Computed values

r2SCAN+rVV10 run on H-passivated Si(001)-(2×1), reaction SiHCl(g) + H* → SiH2Cl* (insertion in a surface bond) at a surface Si atom, lateral cell area of 2.36 nm² finished: length of the new Si-Si bond in the product = 2.34 Å, length of the new Si-H bond in the product = 1.48 Å
r2SCAN+rVV10 run on clean Si(001)-(2×1) with one top-layer C neighbour that is not bonded to the reaction site, at the nearest like site, reaction Si2H6(g) → Si2H5* + H* (dissociative adsorption) at the two atoms of one dimer (bare Si and bare Si), lateral cell area of 2.36 nm² finished: length of the new Si-Si bond in the product = 2.34 Å, length of the new H-Si bond in the product = 1.49 Å